Crystal & Case & Functional & Distance from Mn to Al (the 4th to 6th nearest Al) [Å] & Stretching force constant between Mn and Al (the 4th to 6th nearest Al) [eV/Å²] \\
\hline
2H-aluminum nitride & Mn at an interstitial site, net charge +1 e & r2SCAN & 2.50 & 2.7 \\